| compound | case | method | remark | z − z(top heavy atom of the adsorbate-free surface) [Å] |
|---|---|---|---|---|
| α-cristobalite SiO₂(101) slab with single (Q3) silanols at a coverage of 4.9 nm⁻² | Cl atom (in Cl3HTa; bonded to Ta; Cl-Ta 2.25 Å) of the adsorbed product of the step O-TaCl4* + SiH4 → O-TaHCl3* + SiH3Cl (earlier: TaCl5 binds at O-H and loses Cl as HCl), adsorbate coverage of 0.61 per nm² | r2SCAN+rVV10 | the product may have lower forms | 2.4 |
| bare AlN(10-10) | F atom (bonded to Al of the surface; F-surface Al 1.69 Å; one of 2 alike) of reacted SF6 (split into F3S (on N) and 3 × F (on Al)), coverage 1.08 per nm² | r2SCAN+rVV10 | other products may be lower | 1.6 |
| bare m-ZrO₂(1̄11) surface | O atom (bonded to C, and to Zr of the surface; O-C 1.17 Å, O-surface Zr 2.44 Å; one of 2 alike) of intact adsorbed Mo(CO)6, adsorbate coverage of 0.75 per nm² | r2SCAN+rVV10 | - | 1.4 |
| clean Ir(111) surface | O atom (in C4O4W; bonded to C; O-C 1.15 Å; one of 3 alike) of reacted W(CO)6 (split into C4O4W (on Ir) and 2 × CO (on Ir)), adsorbate coverage of 0.98 per nm² | r2SCAN+rVV10 | other products may be lower | 3.4 |
| bare, unpassivated (0001) surface of the α polymorph of Al₂O₃ | Cl atom (bonded to Hf, and to Al of the surface; Cl-Hf 2.59 Å, Cl-surface Al 2.27 Å; one of 2 alike) of intact adsorbed HfCl4, adsorbate coverage of 0.73 per nm² | r2SCAN+rVV10 | at best metastable, as a reacted form is lower | 2.4 |
| clean InP(110) surface | Cl atom (in Cl3Hf; bonded to Hf; Cl-Hf 2.28 Å) of the adsorbed product of the step HfCl4 → HfCl3* + Cl*, adsorbate coverage of 0.68 per nm² | r2SCAN+rVV10 | the product may have lower forms | 3.5 |
| TiSi₂(001) (Strukturbericht C54, clean surface) | Cl atom (bonded to Si, and to Ti of the surface; Cl-Si 2.45 Å, Cl-surface Ti 2.42 Å; one of 2 alike) of intact adsorbed Si2Cl6, adsorbate coverage of 0.64 per nm² | r2SCAN+rVV10 | the thin slab distorts; the surface is metastable, as it has a lower form; partly dissociated, with a bond stretched by over 18%; at best metastable, as a reacted form is lower; a bond of the surface opens | 2.3 |
| pristine NiSi(010) in the Pnma setting with b as the smallest lattice parameter | Cl atom (bonded to Ta, and to Ni of the surface; Cl-Ta 2.44 Å, Cl-surface Ni 2.31 Å) of intact adsorbed TaCl5, adsorbate coverage of 0.89 per nm² | r2SCAN+rVV10 | the thin slab distorts; the surface is metastable, as it has a lower form; at best metastable, as a reacted form is lower | 2.5 |